Calculated properties

At the DFT-PBE level, BiSbN$_2$Cl$_2$ (Cmmm) (pressurized to 3 GPa) (remark: doubtful) shows an average DOS within approximately ±0.2 eV of the Fermi level of 0.253 states/eV per atom. According to SCAN, BiP$_3$Se$_2$Te$_4$ (Imm2) has an average DOS within approximately ±0.2 eV of the Fermi level of 0.467 states/eV per atom. At the WC level, MnFePt$_6$ (P4/mmm) (with the lattice vectors of MnFeNi$_6$) shows an average DOS within approximately ±0.2 eV of the Fermi level of 1.022 states/eV per atom, a degree of spin polarisation around E$_F$ of -6.46 % and a maximum local spin moment of 2.971 μB. According to r2SCAN+rVV10, Si2CSn (Pmm2) (at 12 GPa) has an average DOS within approximately ±0.2 eV of the Fermi level of 0.222 states/eV per atom and a mean Fermi velocity ⟨v$_F$⟩ of 9.179 10⁵ m/s. At the rev-vdW-DF2 level, Ge$_2$Al$_2$Te$_5$ (P-3m1) ((0001) plane strained biaxially by +1.2%) (remark: doubtful) shows an average DOS within approximately ±0.2 eV of the Fermi level of 0.106 states/eV per atom. According to DFT (LDA), rhombohedral antimony (R-3m) ((10-10) plane strained biaxially by -3%) (remark: doubtful) has an average DOS within approximately ±0.2 eV of the Fermi level of 0.085 states/eV per atom. According to PBE+D3(BJ), TaMoN$_2$Br$_2$ (P-6m2) has an average DOS within approximately ±0.2 eV of the Fermi level of 0.481 states/eV per atom. At the DFT-PBEsol level, Pb2RuSnO6 (I4/m) shows an average DOS within approximately ±0.2 eV of the Fermi level of 0.454 states/eV per atom, a degree of spin polarisation around E$_F$ of -87.70 % and a maximum local spin moment of 1.307 μB.